Calculated properties

When the reaction CH2OH(a) → CHOH(a) + H(a) on Al-terminated γ-TiAl(110) is calculated with harmonic transition-state theory on rev-vdW-DF2 (remark: this method missed its lab check on barriers), the log10 of the forward rate constant in s⁻¹ at 200 °C is 5.1, the log10 of the forward rate constant in s⁻¹ at 300 °C is 6.4, the log10 of the forward rate constant in s⁻¹ at 400 °C is 7.4 and the log10 of the backward rate constant in site⁻¹ s⁻¹ at 300 °C and unit coverages is 4.3. We ran harmonic transition-state theory on RPBE//rev-vdW-DF2 on the reaction Al(CH3CH(CH2)CH3)F* → AlF* + CH3CH(CH2)CH3* on Al-terminated Al3Ta(110) (remark: the saddle has no imaginary mode on a rigid slab) and found that its log10 of the forward rate constant in s⁻¹ at 200 °C is 5.3, its log10 of the forward rate constant in s⁻¹ at 300 °C is 6.7, its log10 of the forward rate constant in s⁻¹ at 400 °C is 7.7 and its log10 of the backward rate constant in site⁻¹ s⁻¹ at 300 °C and unit coverages is 10.8. We ran optB88-vdW//rev-vdW-DF2 on NO/IrSi(011), Si-terminated (axes b < a < c) (lateral cell area: 1.57 nm²) (remark: not checked against measurements; the surface itself rearranges; lies above a mixture of thinner and denser layers in rev-vdW-DF2) and found that its average adsorption energy per adsorbate at a coverage of 8.9 nm⁻² (negative if bound) is -1.39 eV and its average adsorption energy per adsorbate at a coverage of 9.5 nm⁻² (negative if bound) is -1.31 eV. We ran r2SCAN+rVV10 on adsorbed HCl on clean GaAs(110) (not dissociated, surface concentration 0.74E14 cm-2) (remark: this method missed its lab check; at best metastable, as a reacted form is lower in r2SCAN+rVV10) and found that its adsorbate binding energy Eb (more negative = stronger binding) is -0.33 eV. We ran HSE06 hybrid DFT on the point defect V_O in α-quartz silica (charge -1, spin 1/2, about C1 symmetry, nucleus: O with 2 Si at 1.60 to 1.62 Å, 3.74 Å from the atom with the most spin) (remark: a lower, rearranged state exists) and found that its isotropic ¹⁷O HFCC is -9.11 MHz, its ¹⁷O anisotropic hfi parameter (A∥ − a)/2 is -0.77 MHz, its eQV_zz/h at the ¹⁷O nucleus is -5.55 MHz, its nuclear quadrupole coupling asymmetry η is 0.14, its local spin population from Voronoi analysis is 0.018 electrons and its atomic s spin population ρs (PAW sphere) is 0.001 electrons. We ran r2SCAN+rVV10 on the etch step (*Si)SiF3 + HCl(g) → *SiH + SiClF3(g) (HCl breaking the last Si-Si back bond; once the site has reacted with 2 F2) on (2×1)-reconstructed Si(100) surface with each dimer atom capped by a single F (1.18 nm² slab model) (remark: this method missed its lab check on barriers; may include the relief of strain in an etched pit) and found that its backward barrier from the surface-bound products is 2.85 eV. When SiN(CH3)2* dissociation to N(CH3)2* + Si* at the (111) surface of molybdenum is calculated with optB88-vdW//rev-vdW-DF2 (remark: not checked against measurements), the energy change of the surface reaction, each species adsorbed on its own is -0.39 eV. When CNH2* on Al-terminated Al3Ti(110) is calculated with RPBE//rev-vdW-DF2 (remark: the same calculation in rev-vdW-DF2 missed its lab check), the ΔEf (vs. CH4(g), NH3(g), H2(g)) is 2.46 eV. When the cleavage of the Si–H bond in SiF3-H by aqueous HF (associative pathway, 3 additional explicit waters, etchant concentration 1 mol/L) is calculated with PBE0-D3(BJ)/SMD//B3LYP-D4 (remark: this method missed its lab check), the free energy of the pre-reaction complex with respect to the isolated reactants at 25 °C is 33.1 kJ mol⁻¹, the relative Gibbs energy of intermediate 1 (adduct, 25 °C, separated reactants = 0) is 1.5 kJ mol⁻¹, the relative free energy of TS2 at 25 °C (Si-O bond formation, separated reactants taken as zero) is 32.2 kJ mol⁻¹, the second-intermediate free energy referenced to the free reactants (adduct, 25 °C) is 28.1 kJ mol⁻¹, the Gibbs energy of the third transition state relative to the separated reactants (Si-H breaks and H transfer, 25 °C) is 48.2 kJ/mol and the Gibbs free energy of the product complex relative to the separated reactants at 25 °C is -73.6 kJ mol⁻¹. When Cu interstitial in carbon-doped oxide (SiCOH) with CH3:Si = 2:3 (total charge +1, sample mean over the set of cells) is calculated with r2SCAN meta-GGA (remark: the glass is a bond-switching model), the Cu Bader charge, initial configuration of migration is 0.73 e, the total magnetisation at the starting point of the migration path is 0 μ_B, the closest-atom distance from Cu at the starting site for migration is 1.92 Å and the lattice strain energy of the amorphous network before the migration jump is 0.56 eV. When a Ga atom (neighbours O at 1.77, 1.87, 1.89 and 1.89 Å; nearest metal Ga at 2.78 Å) in amorphous InGaZnO4 (pristine, quenched model 8) is calculated with r2SCAN meta-GGA (remark: not checked against measurements; a learned potential made the glass), the Ga 1s binding energy shift in the initial-state approximation, relative to the Ga mean in the pristine film is 0.24 eV. When the product complex of the gas-phase protolysis Ru(C2H5)Cp(CO)2 + HCl → Ru(C2H5)Cl(CO)2 + CpH (2S+1 = 1) is calculated with ωB97X-D3(BJ), the scissile Ru–C bond distance is 2.36 Å, the Mayer bond order for the ruthenium–carbon bond that undergoes cleavage in the reaction is 0.75, the scissile H–Cl bond distance is 2.77 Å, the Mayer bond order for the hydrogen–chlorine bond that undergoes cleavage in the reaction is 0.00, the Ru-Cl bond distance (bond that forms during the reaction) is 2.38 Å and the Ru–Cl Mayer BO (bond made in the reaction) is 0.82. When the gas-phase reaction GeMe3Et → GeMe2Et + Me is calculated with PBE0-D3(BJ), the Ge-C bond length to the leaving ligand in the reactant is 1.954 Å, the total Wiberg-Mayer bond index to the leaving ligand is 0.91, the compliance-based force constant of the bond that breaks is 254 N/m, the atoms-in-molecules (AIM) charge on the leaving ligand in the reactant is -0.40 e and the vertical electronic dissociation energy (unrelaxed fragments) is 378 kJ mol⁻¹. When ZrGa2-type Al2Ti (r²SCAN meta-GGA geometry, axes labelled b, c, a from longest to shortest) is calculated with HSE06 hybrid DFT, the average Fermi velocity is 6.43 ×10⁵ m/s. We ran transition-state theory on optB88-vdW//r2SCAN+rVV10 on the reaction O-H* + HfCpCl3 → O-Hf(C5H5)Cl2* + HCl (HfCpCl3 = trichloro(cyclopentadienyl)hafnium) at a full inhibitor layer of (dimethylamino)trimethylsilane (bound by SiMe3(NMe2) + H* → SiC3H9* + C2H7N; 2.5 per nm²), less one molecule per cell, on amorphous HfO2 surface with an OH density of 6.7 nm⁻² (surface cell area 1.19 nm², p = 10 Pa) (remark: not checked against measurements; one patch of a glass that a learned potential made; with estimated vibrations) and found that its log₁₀ of the net reaction rate per surface site (s⁻¹) at 150 °C, side reactions ignored is 0.5, its log₁₀ of the net reaction rate per surface site (s⁻¹) at 250 °C, side reactions ignored is 0.4 and its log₁₀ of the net reaction rate per surface site (s⁻¹) at 350 °C, side reactions ignored is 0.1. When a Ga atom (bonded to 4 O; 3.19 Å from the defect) at interstitial H (charge -1; as a hydroxyl; nearest metals In at 2.5 Å, Zn at 2.5 Å, In at 2.6 Å, In at 2.6 Å and Zn at 2.7 Å) in amorphous In-Ga-Zn oxide (In:Ga:Zn = 2:1:1) is calculated with r2SCAN meta-GGA (remark: not checked against measurements; a learned potential made the glass; metals trap two of the electrons, and in HSE06 such forms are almost never as stable as charge +1; without the cell's charged background, about 0.2 eV higher per unit of positive charge; with the core hole its sign may differ), the Ga 1s binding energy shift in the initial-state approximation, relative to the Ga mean in the pristine film is -0.07 eV and the initial-state ΔBE(Ga 1s) vs. the same atom without the defect is -0.19 eV.